Calculated properties

At the rev-vdW-DF2 on r2SCAN+rVV10 geometries level, the reaction Si-O + H2O → Si-OH + H-O of one molecule with one Si-O bond in amorphous Zn2SiO4 (at one 1.6 Å bond picked for a low transition state, with the attacked Si bonded to 4 O, and the leaving O to 1 Si and 1 Zn at an angle of 109° to the bond) (remark: the same calculation in r2SCAN+rVV10 missed its lab check on reaction energies; a learned potential made the glass; other bonds change too; the search is unsure in glasses with a metal) shows a product-state energy with the free molecule plus empty glass as the zero of energy (negative = more stable) of -0.46 eV.

At the rev-vdW-DF2 level, the dissociation of adsorbed Al(CH3CH(CH2)CH3)F into adsorbed Al(CH3CH(CH2)CH3) and adsorbed F on the Al-terminated Al3Ta(110) surface (remark: this method puts whole depositions too far uphill) shows a reaction energy at infinite separation of the adsorbed species of 0.65 eV.

According to optB88-vdW//rev-vdW-DF2, the H-transfer step from adsorbed WH2 to the W(110) surface, WH2* → WH* + H* (remark: this method puts whole depositions too far uphill) has a reaction energy at infinite separation of the adsorbed species of 0.29 eV.

According to rev-vdW-DF2, CH2NC* dissociation to CHNC* + H* on Ni-terminated δ-Ni2Si(100) (cell axes ordered b < a < c) (remark: not checked against measurements) has a reaction energy at infinite separation of the adsorbed species of 0.46 eV.